PtLaTe (C2/m) by r2SCAN+rVV10 -> Te 5s electron count per atom (filled states) 1.7, tellurium 5s band centre (filled states only, Fermi level at zero) -12.12 eV, Te 5p electron count per atom (filled states) 4.4, tellurium 5p band centre (filled states only, Fermi level at zero) -3.68 eV
Ti5Ge4 (P4_12_12) by DFT-r2SCAN -> Ti 3d electron count per atom (filled states) 3.0, titanium 3d band centre (filled states only, Fermi level at zero) -1.64 eV, Ge 4s electron count per atom (filled states) 1.4, germanium 4s band centre (filled states only, Fermi level at zero) -9.14 eV, Ge 4p electron count per atom (filled states) 3.1, germanium 4p band centre (filled states only, Fermi level at zero) -3.16 eV
UGeS (P4/nmm) by DFT-r2SCAN -> U 6d electron count per atom (filled states) 2.5, U 5f electron count per atom (filled states) 2.9, uranium 5f band centre (filled states only, Fermi level at zero) -0.59 eV, Ge 4s electron count per atom (filled states) 1.3, germanium 4s band centre (filled states only, Fermi level at zero) -7.95 eV, Ge 4p electron count per atom (filled states) 2.6
AgCu2TiS4 (I-42m) by DFT-r2SCAN -> Ag 4d electron count per atom (filled states) 9.7, silver 4d band centre (filled states only, Fermi level at zero) -3.46 eV, Cu 3d electron count per atom (filled states) 9.6, copper 3d band centre (filled states only, Fermi level at zero) -2.04 eV, Ti 3d electron count per atom (filled states) 2.6, titanium 3d band centre (filled states only, Fermi level at zero) -2.36 eV
HgAs2Cl6 (C2/c) by r2SCAN+rVV10 -> Cl 3p electron count per atom (filled states) 5.3, chlorine 3p band centre (filled states only, Fermi level at zero) -4.93 eV
Ca3RuIn3Sn2 (P-62m) by DFT-r2SCAN -> Sn 5s electron count per atom (filled states) 1.5, tin 5s band centre (filled states only, Fermi level at zero) -7.26 eV, Sn 5p electron count per atom (filled states) 3.5, tin 5p band centre (filled states only, Fermi level at zero) -1.94 eV
SnRu3Ti2 (P4/mmm) by DFT-r2SCAN -> Sn 5p electron count per atom (filled states) 2.6, tin 5p band centre (filled states only, Fermi level at zero) -5.00 eV
Li4CoTiO6 (C2) by r2SCAN+U -> Co 3d electron count per atom (filled states) 6.9, cobalt 3d band centre (filled states only, valence band top at zero) -3.40 eV, Ti 3d electron count per atom (filled states) 1.9, titanium 3d band centre (filled states only, valence band top at zero) -3.16 eV, O 2p electron count per atom (filled states) 5.1, oxygen 2p band centre (filled states only, valence band top at zero) -2.30 eV